Calculated properties

Compound, Symmetry, System, Method, Remark, Result
S₇SeSn₂W₂, #156, -, PBE+D3(BJ), -, density of states within about 0.4 eV of the Fermi energy 0.174 states/eV per atom
Ni₇PdSi₄, #164, at 5 GPa, DFT (PBE), -, density of states within about 0.4 eV of the Fermi energy 0.488 states/eV per atom
NiPt₃Si₈Ti₄, #6, -, BLYP, -, density of states within about 0.4 eV of the Fermi energy 0.583 states/eV per atom
CrNbO₁₀S₂, #75, -, r2SCAN meta-GGA, "doubtful: the cells may be in different spin or electronic states, so their differences needn't come from the stated change", density of states within about 0.4 eV of the Fermi energy 0.212 states/eV per atom; spin polarisation near the Fermi level 36.11 %; maximum atom-resolved spin moment 2.502 μB
CGe₅Si₅Zr, #8, -, DFT-LDA, -, density of states within about 0.4 eV of the Fermi energy 0.133 states/eV per atom
BaO₉Pb₃Sr₂, #164, -, DFT (PBE), doubtful, density of states within about 0.4 eV of the Fermi energy 0.116 states/eV per atom
Ta2TiRuO8, P2/m, -, TPSS, -, density of states within about 0.4 eV of the Fermi energy 0.452 states/eV per atom
MoSe₅Zr, #6, at 2.5 GPa, TPSS, "doubtful: the cells may differ in a second way, such as a distortion that only some of them made, so their differences needn't come from the stated change", density of states within about 0.4 eV of the Fermi energy 0.467 states/eV per atom